When the step edge parallel to [1-210] (vicinal tilt toward (10-10)) between (10-11) terraces of Co (P6_3/mmc, No. 194) (monolayer-high step on the unreconstructed (30-32) vicinal surface, 12.5 Å wide terraces with closely spaced top two planes, PBEsol minimum-energy edge termination with 8-fold coordinated Co as its least coordinated atom) is calculated with r2SCAN+rVV10 on rescaled PBEsol geometries (remark: this method missed its lab check; a single point with large forces left, so relaxing it would change the energy; depends on the convention for the terraces' area, here their perpendicular projection), the formation energy per step-edge period is 112 meV and the E_step per unit length is 45.4 meV/Å.